Computed values

sinoite (disilicon dinitride oxide), C-Al pair (C_{N}–Al_{Si}), charge 0, C1 symmetry | PBEsol at r2SCAN's lattice | mean distance from C to 2 Si neighbours (for the defect's C): 1.812 Å